At the r2SCAN+rVV10 level, a Te atom (in C5H14OSbSiTe; bonded to Si and Sb) of the adsorbed product of the step O-Sb(OEt)2* + Te(SiMe3)2 → O-Sb(OEt)(Te(SiMe3))* + SiMe3(OEt) (earlier: Sb(OEt)3 binds at O-H and loses OEt as EtOH) on OH-terminated α-cristobalite SiO₂(101) bearing 4.9 single Si–OH groups per square nanometer (0.61 nm⁻² coverage) (remark: the product may have lower forms) shows a d_Te-Si of 2.54 angstrom, a d_Te-Sb of 2.76 angstrom and a vertical position with respect to the top non-H surface atom prior to adsorption of 2.6 angstrom.